Computed values

Crystal & System & Method & Remark & Result \\
\hline
oxygen vacancy near the GeO$_2$/Ge(111) interface & at a depth of 4.7 Å in amorphous GeO$_2$ from interface 1, 2-fold coordinated by Ge & TASK & one site in one model; one charge is only metastable; the same calculation in HSE06 missed its lab check & E(+2/+1) − E$_V$, with E$_V$ of Ge -0.71 eV; E(+2/0) − E$_V$, with E$_V$ of Ge -1.35 eV; E(+1/0) − E$_V$, with E$_V$ of Ge -1.99 eV \\
oxygen vacancy near the HfO$_2$/Ge(001) interface & 0.4 Å into the amorphous HfO2 from interface 1, the upper (001) face of Ge against HfO2, at a site bonded to 2 Ge + 1 Hf & TASK & one site in one model; one charge is only metastable; a nearby site is lower; a lower state of another sort isn't counted; includes a wider rearrangement of the stack; the carrier is trapped on other atoms nearby; a lower structure may be missing; a broken-symmetry spin state; the same calculation in HSE06 missed its lab check & E(+2/+1) − E$_V$, with E$_V$ of Ge -0.24 eV \\
an O vacancy near the interface of SiO2 on Ge(001) & 0.7 Å into the amorphous SiO2 from interface 2, at a site bonded to 1 Ge + 1 Si & TASK & one site in one model; one charge is only metastable; the same calculation in HSE06 missed its lab check & E(+2/+1) − E$_V$, with E$_V$ of Ge -0.59 eV; E(+2/0) − E$_V$, with E$_V$ of Ge -1.21 eV; E(+1/0) − E$_V$, with E$_V$ of Ge -1.83 eV \\